Computed values

Ca2VO4 in P21/c
functional: r2SCAN+U
bulk elastic modulus: 101 GPa